Simulation summary

| compound | case | functional | remark | solute segregation energy to the free Cu fracture surface relative to a substitutional site in bulk Cu (negative if bound) [eV] |
|---|---|---|---|---|
| Ta solute atom at a CSL interface of Cu(111) and Ti(0001) | areal solute density 1/0.66 nm⁻², commensurate 4:3 surface cells, θ = 30°, ε(Ti) = -0.6%, -0.6% | r2SCAN meta-GGA | not checked against measurements; an idealized interface, with no sites tried inside the Ti; the conductor would break within itself first | -0.02 |